NbSe3TeW (P3m1) / HSE12 / density of electronic states g(E) within roughly 0.4 eV on either side of the Fermi level 0.372 states/eV per atom
Sc3CoAl3Sn2 (P31m), neutral C interstitial, 27-atom cell / AM05 / density of electronic states g(E) within roughly 0.4 eV on either side of the Fermi level 0.461 states/eV per atom
AuLa2Pd3Sb4 (C222) / HSE / density of electronic states g(E) within roughly 0.4 eV on either side of the Fermi level 0.303 states/eV per atom
Bi2SbSr4 (I-42d), neutral Bi-site vacancy (V_{Bi}), 28-atom cell / r²SCAN / density of electronic states g(E) within roughly 0.4 eV on either side of the Fermi level 0.441 states/eV per atom